{"formula": "lutetium bismuth oxide LuBi3O6", "sg": "P2/c", "xc": "HSE", "calculated min. direct gap [eV]": 2.42}
{"formula": "ZnSb2O4", "sg": "P42/mbc", "xc": "r²SCAN+rVV10", "calculated min. direct gap [eV]": 2.91}
{"formula": "cesium tin iodide CsSn2I5", "sg": "C2/m", "xc": "HSE", "calculated min. direct gap [eV]": 1.33, "calculated SOC-corrected band gap [eV]": 1.17}
{"formula": "thorium antimonide Th3Sb4", "sg": "I-43d", "xc": "HSE", "calculated min. direct gap [eV]": 0.62, "mass per unit volume [g/cm3]": 9.44, "decomposition energy (negative if stable) [meV/atom]": -100}
{"formula": "In2C3Te3", "sg": "P-3m1", "xc": "HSE", "calculated min. direct gap [eV]": 0.10}
{"formula": "Ti2O3F2", "sg": "Immm", "xc": "PBE0", "calculated min. direct gap [eV]": 5.12, "mass per unit volume [g/cm3]": 3.40, "decomposition energy (negative if stable) [meV/atom]": 23}
{"formula": "mercury zinc telluride HgZn2Te3", "sg": "Cc", "xc": "HSE", "calculated min. direct gap [eV]": 1.44}
{"formula": "lanthanum scandium aluminum telluride LaSc2AlTe6", "sg": "Cmc2_1", "xc": "HSE", "calculated min. direct gap [eV]": 1.61, "mass per unit volume [g/cm3]": 5.05, "decomposition energy (negative if stable) [meV/atom]": 68}
{"formula": "SnO", "sg": "P63mc", "xc": "r²SCAN", "calculated min. direct gap [eV]": 1.89, "expt.": "SnO (P4/nmm): smallest direct gap 2.27 eV"}
{"formula": "Be3SiAs2Po2", "sg": "P-4m2", "xc": "HSE", "calculated min. direct gap [eV]": 1.01}
{"formula": "Ba2SrWO6", "sg": "R-3", "xc": "HSE", "calculated min. direct gap [eV]": 4.51, "calculated SOC-corrected band gap [eV]": 4.48, "mass per unit volume [g/cm3]": 6.76, "decomposition energy (negative if stable) [meV/atom]": -36}
{"formula": "niobium ruthenium phosphide NbRuP", "sg": "F-43m", "xc": "HSE", "calculated min. direct gap [eV]": 2.45, "mass per unit volume [g/cm3]": 7.72, "decomposition energy (negative if stable) [meV/atom]": 262}
{"formula": "InGaO3", "sg": "R3c", "xc": "HSE", "calculated min. direct gap [eV]": 3.48, "calculated SOC-corrected band gap [eV]": 3.41, "expt.": "InGaO3 (β-Ga2O3 type, C2/m): band gap 3.3 eV (approximate)"}
{"formula": "Cu12Si3S8", "sg": "Fm-3m", "xc": "HSE", "calculated min. direct gap [eV]": 1.85, "mass per unit volume [g/cm3]": 2.83, "decomposition energy (negative if stable) [meV/atom]": 232}
{"formula": "magnesium cadmium antimonide MgCd2Sb6", "sg": "I4_122", "xc": "HSE", "calculated min. direct gap [eV]": 0.59}
{"formula": "Li3Zr4Pt4In3Sn", "sg": "R3m", "xc": "HSE", "calculated min. direct gap [eV]": 1.45}